Simulation summary

Within DD-PBE0 on HSE06 geometries, Si substituting for Al next to Ti substituting for Al (Si(Al)–Ti(Al)) in aluminium nitride (charge -1, spin 3/2, about C1 symmetry, nucleus: Al with 4 N at 1.82 to 1.91 Å, 3.32 Å from the atom with the most spin) is found to have a quadrupole coupling constant CQ(²⁷Al) of -6.23 MHz and an atomic spin population (Voronoi partitioning) of 0.013 electrons.